Calculated properties

With HSE06 on r2SCAN geometries, we obtain for an O atom (bonded to 3 Ga; to 2 Ga without the defect; 3.98 Å from the defect) at interstitial H (charge +1; as a hydroxyl; nearest metals Ga at 2.5 Å, Ga at 2.6 Å, In at 2.8 Å, Ga at 2.8 Å and Ga at 2.8 Å) in amorphous In-Ga oxide (In:Ga = 1:5) (remark: such values missed their lab check; a learned potential made the glass; includes a lasting rearrangement of the glass) a NQCC C_Q for ¹⁷O of 5.34 MHz.
With HSE06 on r2SCAN geometries, we obtain for an O atom (bonded to 2 In and 2 Zn; 2.98 Å from the defect) at an O vacancy (charge 0; the missing O was bonded to 3 In and 1 Zn; nearest metals Zn at 1.7 Å, In at 2.0 Å, In at 2.2 Å, In at 2.8 Å and Zn at 3.0 Å) in amorphous indium gallium zinc oxide with an atomic ratio of In:Ga:Zn = 5:1:3 (remark: such values missed their lab check; a learned potential made the glass; it may ionize in a larger cell) a NQCC C_Q for ¹⁷O of 4.60 MHz.
With r2SCAN, we obtain for an O atom (bonded to 1 Ga and 3 Zn; 3.77 Å from the defect) at an O vacancy (charge +2; the missing O was bonded to 1 Ga and 2 Zn; nearest metals Zn at 2.1 Å, Zn at 2.1 Å, Ga at 2.5 Å, Zn at 2.9 Å and Zn at 3.3 Å) in amorphous Ga-Zn oxide (Ga:Zn = 1:2) (remark: such values missed their lab check; a learned potential made the glass; includes a lasting rearrangement of the glass) a NQCC C_Q for ¹⁷O of -2.80 MHz and a η (EFG) of 0.72.
Calculations on an O atom (bonded to 1 Ga and 3 Zn; 2.54 Å from the defect) at an O vacancy (charge +2; the missing O was bonded to 1 Ga and 2 Zn; nearest metals Ga at 1.8 Å, Zn at 2.1 Å, Zn at 2.5 Å, Zn at 3.2 Å and Zn at 3.6 Å) in amorphous ternary oxide containing gallium and zinc in a mole ratio of 1 to 5 with LAK on r2SCAN geometries (remark: such values missed their lab check; a learned potential made the glass) yield a NQCC C_Q for ¹⁷O of 2.69 MHz.
With LAK on r2SCAN geometries, we obtain for an O atom (bonded to 1 In, 1 Ga and 2 Zn at 1.88 to 2.23 Å) in amorphous indium gallium zinc oxide with an atomic ratio of In:Ga:Zn = 2:1:1 (defect-free, melt-quenched sample 8) (remark: such values missed their lab check; a learned potential made the glass) a NQCC C_Q for ¹⁷O of 3.85 MHz.
With HSE06 on r2SCAN geometries, we obtain for an O atom (bonded to 3 In and 1 Ga; 3.21 Å from the defect) at an O vacancy holding one H (charge -1; as H on metal; the missing O was bonded to 1 In and 2 Zn; nearest metals Zn at 1.8 Å, In at 1.9 Å, Zn at 1.9 Å, In at 3.1 Å and Ga at 3.5 Å) in amorphous indium gallium zinc oxide with an atomic ratio of In:Ga:Zn = 3:1:2 (remark: such values missed their lab check; a learned potential made the glass; it may ionize in a larger cell; metals trap two of the electrons, and in HSE06 such forms are almost never as stable as charge +1) a NQCC C_Q for ¹⁷O of -3.07 MHz.
Calculations on an O atom (bonded to 3 In and 1 Zn; 3.62 Å from the defect) at an O vacancy (charge +2; the missing O was bonded to 2 In and 2 Zn; nearest metals Zn at 1.9 Å, In at 1.9 Å, Zn at 2.0 Å, In at 2.5 Å and Zn at 3.0 Å) in amorphous In-Zn oxide (In:Zn = 1:2) with r2SCAN (remark: such values missed their lab check; a learned potential made the glass) yield a NQCC C_Q for ¹⁷O of 2.73 MHz and a η (EFG) of 0.80.
With HSE06 on r2SCAN geometries, we obtain for an O atom (neighbours Ga at 1.82 Å (which has 4 O), Ga at 1.84 Å (5 O), Ga at 2.31 Å (5 O); 3.41 Å from the defect) at an O vacancy holding one H (charge +1; as H on metal; the missing O was bonded to 3 Ga; nearest metals Ga at 1.6 Å, Ga at 1.9 Å, Ga at 2.3 Å, Ga at 3.2 Å and Ga at 3.6 Å) in amorphous ternary oxide containing gallium and zinc in a mole ratio of 5 to 1 (remark: such values missed their lab check; a learned potential made the glass; includes a lasting rearrangement of the glass) a NQCC C_Q for ¹⁷O of 5.71 MHz and a η (EFG) of 0.46.
Calculations on an O atom (bonded to 3 Ga; 2.66 Å from the defect) (the higher in coupling of 2 such) at an O vacancy holding one H (charge -1; as H on metal; the missing O was bonded to 3 Ga; nearest metals Ga at 1.5 Å, Ga at 1.8 Å, Ga at 2.2 Å, Ga at 3.3 Å and Ga at 3.4 Å) in Ga2O3 (amorphous) with LAK on r2SCAN geometries (remark: such values missed their lab check; a learned potential made the glass; metals trap two of the electrons) yield a NQCC C_Q for ¹⁷O of 6.37 MHz.
Calculations on an O atom (bonded to 1 In, 1 Ga and 1 Zn; 2.76 Å from the defect) at an O vacancy holding one H (charge -1; as H on metal; the missing O was bonded to 1 In and 2 Zn; nearest metals Zn at 1.2 Å, In at 1.8 Å, Zn at 2.0 Å, Zn at 3.2 Å and Zn at 3.3 Å) in amorphous indium gallium zinc oxide with an atomic ratio of In:Ga:Zn = 2:1:3 with HSE06 on r2SCAN geometries (remark: such values missed their lab check; a learned potential made the glass; it may ionize in a larger cell; metals trap two of the electrons, and in HSE06 such forms are almost never as stable as charge +1) yield a NQCC C_Q for ¹⁷O of 4.69 MHz.
With r2SCAN, we obtain for an O atom (bonded to 1 In, 1 Ga and 1 Zn; 2.91 Å from the defect) at an O vacancy (charge +2; the missing O was bonded to 1 Ga and 2 Zn; nearest metals Zn at 2.3 Å, Zn at 2.4 Å, Ga at 2.5 Å, Zn at 2.9 Å and Ga at 3.0 Å) in amorphous indium gallium zinc oxide with an atomic ratio of In:Ga:Zn = 1:3:6 (remark: such values missed their lab check; a learned potential made the glass) a NQCC C_Q for ¹⁷O of 5.68 MHz and a η (EFG) of 0.79.
With r2SCAN, we obtain for an O atom (bonded to 2 In and 1 Zn; 2.66 Å from the defect) at an O vacancy holding one H (charge -1; as H on metal; the missing O was bonded to 3 In; nearest metals In at 2.0 Å, In at 2.1 Å, In at 2.3 Å, In at 3.1 Å and In at 3.3 Å) in amorphous indium gallium zinc oxide with an atomic ratio of In:Ga:Zn = 4:1:1 (remark: such values missed their lab check; a learned potential made the glass; metals trap two of the electrons, and in HSE06 such forms are almost never as stable as charge +1; includes a lasting rearrangement of the glass) a NQCC C_Q for ¹⁷O of 6.20 MHz and a η (EFG) of 0.18.
With HSE06 on r2SCAN geometries, we obtain for an O atom (bonded to 2 Ga and 2 Zn; to 1 In, 2 Ga and 1 Zn without the defect; 2.90 Å from the defect) at interstitial H (charge -1; as a hydroxyl; nearest metals Ga at 2.3 Å, Zn at 2.5 Å, Zn at 3.0 Å, In at 3.2 Å and Zn at 3.4 Å) in amorphous indium gallium zinc oxide with an atomic ratio of In:Ga:Zn = 1:3:2 (remark: such values missed their lab check; a learned potential made the glass; metals trap two of the electrons, and in HSE06 such forms are almost never as stable as charge +1) a NQCC C_Q for ¹⁷O of -3.42 MHz.
Calculations on an O atom (bonded to 3 Ga; 2.28 Å from the defect) at an O vacancy holding two H (charge 0; as two H on metals; the missing O was bonded to 3 Ga; nearest metals Ga at 1.9 Å, Ga at 2.3 Å, Ga at 2.7 Å, Ga at 3.0 Å and Ga at 3.3 Å) in amorphous ternary oxide containing indium and gallium in a mole ratio of 1 to 2 with LAK on r2SCAN geometries (remark: such values missed their lab check; a learned potential made the glass; includes a lasting rearrangement of the glass) yield a NQCC C_Q for ¹⁷O of 5.33 MHz.
Calculations on an O atom (bonded to 2 In and 2 Ga; 2.42 Å from the defect) at an O vacancy (charge +2; the missing O was bonded to 2 Ga and 2 Zn; nearest metals Ga at 2.1 Å, Zn at 2.2 Å, Zn at 2.5 Å, Ga at 2.6 Å and Ga at 3.4 Å) in amorphous indium gallium zinc oxide with an atomic ratio of In:Ga:Zn = 1:2:1 with HSE06 on r2SCAN geometries (remark: such values missed their lab check; a learned potential made the glass) yield a NQCC C_Q for ¹⁷O of -3.58 MHz.
Calculations on an O atom (bonded to 4 In; 2.76 Å from the defect) at an O vacancy holding one H (charge -1; as H on metal; the missing O was bonded to 4 In; nearest metals In at 2.1 Å, In at 2.1 Å, In at 2.5 Å, In at 2.6 Å and In at 2.8 Å) in amorphous In-Ga-Zn oxide (In:Ga:Zn = 3:1:1) with LAK on r2SCAN geometries (remark: such values missed their lab check; a learned potential made the glass; it may ionize in a larger cell; metals trap two of the electrons, and in HSE06 such forms are almost never as stable as charge +1) yield a NQCC C_Q for ¹⁷O of -2.62 MHz.
With r2SCAN with semicore states, we obtain for an O atom (bonded to 4 In at 2.10 to 2.26 Å) in amorphous ternary oxide containing indium and zinc in a mole ratio of 2 to 1 (defect-free, melt-quenched sample 3) (remark: such values missed their lab check; a learned potential made the glass) a NQCC C_Q for ¹⁷O of -1.68 MHz.
With HSE06 on r2SCAN geometries, we obtain for an O atom (bonded to 1 In and 3 Ga; to 1 In and 2 Ga without the defect; 2.85 Å from the defect) at interstitial H (charge -1; as H on metal; nearest metals Ga at 1.5 Å, In at 2.5 Å, Ga at 2.6 Å, Ga at 3.1 Å and In at 3.4 Å) in amorphous ternary oxide containing indium and gallium in a mole ratio of 2 to 1 (remark: such values missed their lab check; a learned potential made the glass; usually not the lowest form at this charge; includes a lasting rearrangement of the glass) a NQCC C_Q for ¹⁷O of 3.90 MHz.
Calculations on an O atom (bonded to 4 Zn; 3.49 Å from the defect) at an O vacancy (charge 0; the missing O was bonded to 1 In and 3 Zn; nearest metals Zn at 1.7 Å, In at 1.8 Å, Zn at 2.1 Å, Zn at 2.2 Å and Zn at 3.2 Å) in amorphous ternary oxide containing indium and zinc in a mole ratio of 1 to 5 with LAK on r2SCAN geometries (remark: such values missed their lab check; a learned potential made the glass; includes a lasting rearrangement of the glass) yield a NQCC C_Q for ¹⁷O of 2.89 MHz.
Calculations on an O atom (bonded to 3 In; 3.63 Å from the defect) at interstitial H (charge -1; as a hydroxyl; nearest metals In at 2.4 Å, In at 2.5 Å, In at 2.7 Å, In at 2.9 Å and Ga at 3.2 Å) in amorphous indium gallium zinc oxide with an atomic ratio of In:Ga:Zn = 10:1:1 with r2SCAN (remark: such values missed their lab check; a learned potential made the glass; it may ionize in a larger cell; metals trap two of the electrons, and in HSE06 such forms are almost never as stable as charge +1; includes a lasting rearrangement of the glass) yield a NQCC C_Q for ¹⁷O of 3.30 MHz and a η (EFG) of 0.20.
With LAK on r2SCAN geometries, we obtain for an O atom (bonded to 2 Ga and 1 Zn at 1.84 to 1.91 Å) in amorphous ternary oxide containing gallium and zinc in a mole ratio of 2 to 1 (defect-free, melt-quenched sample 8) (remark: such values missed their lab check; a learned potential made the glass) a NQCC C_Q for ¹⁷O of 4.64 MHz.
Calculations on an O atom (bonded to 3 In; 2.82 Å from the defect) at an O vacancy (charge 0; the missing O was bonded to 4 In; nearest metals In at 1.9 Å, In at 2.0 Å, In at 2.4 Å, In at 2.5 Å and In at 3.6 Å) in In2O3 (amorphous) with HSE06 on r2SCAN geometries (remark: such values missed their lab check; a learned potential made the glass; it may ionize in a larger cell) yield a NQCC C_Q for ¹⁷O of 5.13 MHz.
Calculations on an O atom (bonded to 1 In and 2 Zn at 1.92 to 2.04 Å) in amorphous ternary oxide containing indium and zinc in a mole ratio of 5 to 1 (defect-free, melt-quenched sample 7) with r2SCAN with semicore states (remark: such values missed their lab check; a learned potential made the glass) yield a NQCC C_Q for ¹⁷O of -2.83 MHz.
Calculations on an O atom (bonded to 4 In at 2.15 to 2.43 Å) in amorphous ternary oxide containing indium and gallium in a mole ratio of 3 to 1 (defect-free, melt-quenched sample 5) with LAK on r2SCAN geometries (remark: such values missed their lab check; a learned potential made the glass) yield a NQCC C_Q for ¹⁷O of -3.06 MHz.
With r2SCAN, we obtain for an O atom (bonded to 3 In and 1 Zn; 3.37 Å from the defect) at interstitial H (charge -1; as a hydroxyl; nearest metals Zn at 2.3 Å, Zn at 2.6 Å, In at 2.7 Å, In at 2.9 Å and In at 2.9 Å) in amorphous indium gallium zinc oxide with an atomic ratio of In:Ga:Zn = 5:1:6 (remark: such values missed their lab check; a learned potential made the glass; it may ionize in a larger cell; metals trap two of the electrons, and in HSE06 such forms are almost never as stable as charge +1; includes a lasting rearrangement of the glass) a NQCC C_Q for ¹⁷O of 3.17 MHz and a η (EFG) of 0.70.
Calculations on an O atom (bonded to 2 Ga and 1 Zn at 1.81 to 1.91 Å) in amorphous indium gallium zinc oxide with an atomic ratio of In:Ga:Zn = 1:4:1 (defect-free, melt-quenched sample 4) with r2SCAN with semicore states (remark: such values missed their lab check; a learned potential made the glass) yield a NQCC C_Q for ¹⁷O of 6.05 MHz.
Calculations on an O atom (bonded to 1 In and 2 Ga; 3.16 Å from the defect) at an O vacancy (charge +2; the missing O was bonded to 1 In and 2 Ga; nearest metals In at 2.2 Å, Ga at 2.4 Å, Ga at 3.2 Å, In at 3.7 Å and Ga at 3.8 Å) in amorphous indium gallium zinc oxide with an atomic ratio of In:Ga:Zn = 3:2:1 with HSE06 on r2SCAN geometries (remark: such values missed their lab check; a learned potential made the glass) yield a NQCC C_Q for ¹⁷O of 3.92 MHz.
Calculations on an O atom (bonded to 1 In and 2 Ga; 2.82 Å from the defect) at interstitial H (charge +1; as a hydroxyl; nearest metals Ga at 2.3 Å, Ga at 2.4 Å, Ga at 2.7 Å, Ga at 2.8 Å and In at 2.9 Å) in amorphous In-Ga oxide (In:Ga = 1:1) with HSE06 on r2SCAN geometries (remark: such values missed their lab check; a learned potential made the glass) yield a NQCC C_Q for ¹⁷O of 4.15 MHz.
With HSE06 on r2SCAN geometries, we obtain for an O atom (bonded to 2 Ga and 2 Zn; 2.86 Å from the defect) at an O vacancy holding two H (charge +2; as one H on metal and a hydroxyl; the missing O was bonded to 1 Ga and 2 Zn; nearest metals Ga at 1.7 Å, Zn at 2.1 Å, Zn at 2.1 Å, Zn at 2.9 Å and Zn at 3.8 Å) in amorphous ternary oxide containing gallium and zinc in a mole ratio of 1 to 1 (remark: such values missed their lab check; a learned potential made the glass) a NQCC C_Q for ¹⁷O of 3.30 MHz.
Calculations on an O atom (bonded to 1 In, 1 Ga and 2 Zn; 3.18 Å from the defect) at an O vacancy holding one H (charge -1; as H on metal; the missing O was bonded to 1 In, 1 Ga and 2 Zn; nearest metals Ga at 1.7 Å, Zn at 1.9 Å, Zn at 1.9 Å, In at 2.6 Å and Ga at 3.2 Å) in amorphous In-Ga-Zn oxide (In:Ga:Zn = 4:2:3) with LAK on r2SCAN geometries (remark: such values missed their lab check; a learned potential made the glass; metals trap two of the electrons, and in HSE06 such forms are almost never as stable as charge +1) yield a NQCC C_Q for ¹⁷O of 3.11 MHz.
Calculations on an O atom (bonded to 2 In, 1 Ga and 1 Zn at 1.88 to 2.26 Å) in amorphous indium gallium zinc oxide with an atomic ratio of In:Ga:Zn = 2:3:1 (defect-free, melt-quenched sample 6) with LAK on r2SCAN geometries (remark: such values missed their lab check; a learned potential made the glass) yield a NQCC C_Q for ¹⁷O of -1.58 MHz.